| crystal | space group | functional | remark | mean electron mass [electron masses] |
|---|---|---|---|---|
| HgGa<sub>4</sub>Sb<sub>4</sub>Te | R3m | DFT-HSE06 | - | 0.03 |
| scandium indium tungsten oxide (ScInW<sub>2</sub>O<sub>8</sub>) | P-3m1 | TASK | doubtful | 1.25 |
| VPb2Br6 | C2/m | rMS-RPBEl | doubtful | 0.78 |
| K2LiIrBr6 | P-3m1 | DFT-r2SCAN | - | 0.96 |